Computed values

Interstitial copper at an a-type threading edge dislocation (TED) in GaN in P63mc (Burgers vector 1/3⟨11-20⟩, line along [0001], glide plane (1-100), core structure: 8 ring, one defect per 10.4 Å of line) was studied in DFT-r2SCAN, where its d_min(Cu–X) in bulk, X = any neighboring atom, charge state +1 equals 1.99 Å and its Löwdin atomic charge on Cu in the bulk (q = +1) equals 0.98 e.